compound, space group, case, functional, remark, result, lab value
Ba2ScBiN6, "P4/mmm, #123", +0.8% axial strain in the [110] direction, CHGNet 0.3.0 (machine-learned potential), -, E_strain 0.227 meV/atom; applied uniaxial stress (σ > 0 for tension) 0.558 GPa, -
PtPdHgIn, "Pmmm, #47", external pressure of 16 GPa, rSCAN, -, theoretical bandgap energy 0.00 eV, -
Mo3Fe, Pm-3n, -, HISS, doubtful, electron spin polarization in an energy window around EF 22.02 %, -
Sn2Ge, "Fm-3m, #225", -, SevenNet-0 (machine-learned potential), -, elastic constant C11 41.42 GPa; elastic constant C12 37.37 GPa; elastic constant C44 -4.78 GPa, -
K2HgSiSe4, "I-42m, #121", keeping the K2HgGeSe4 lattice, HSE06, -, theoretical smallest direct gap 2.856 eV; Hill shear modulus 10.03 GPa; VRH Young's modulus 25.85 GPa; elastic constant C11 33.41 GPa; elastic constant C12 12.26 GPa; elastic constant C13 6.29 GPa, -
ordered BaAl0.5Ga0.5SnH, "P3m1, #156", +2.25% axial strain in the [0001] direction, PBE0, -, theoretical smallest direct gap 1.664 eV, -
Heusler NbCo2Al, -, external pressure of 2 GPa, PBEsol+SOC, doubtful: the smearing may have much effect on the result, net magnetization 0.49 Bohr magnetons per atom, NbCo2Al (Fm-3m) at ambient pressure: saturation moment per atom = 0.338 μB (at 4.2 or 5 K)
FeNiCo16, "C2/m, #12", -, MACE-MPA-0 (machine-learned potential), -, lowest zone-center optical phonon frequency (negative if imaginary) 118.4 1/cm, -
SrSbO3, "C2/m, #12", keeping the SrBiO3 lattice, PBEsol, -, theoretical smallest direct gap 1.614 eV, -
Pd7Al3, "C2/m, #12", -1.6% (010) biaxial strain, vdW-DF-cx, -, theoretical bandgap energy 0.00 eV, -
Ta2FeCu, P4/mmm, -, PBEsol, -, electronic density of states near the Fermi level (within about 0.2 eV) 0.661 states/eV per atom; mean carrier speed at the Fermi energy 3.007 10⁵ m/s; electron spin polarization in an energy window around EF 42.04 %; Hill shear modulus 47.05 GPa; VRH Young's modulus 131.8 GPa; elastic constant C11 282.7 GPa, -
Fe2IrRh3Pt3, "Cm, #8", +0.5% (010) biaxial strain, PBEsol, not the ground state, net magnetization 0.71 Bohr magnetons per atom, -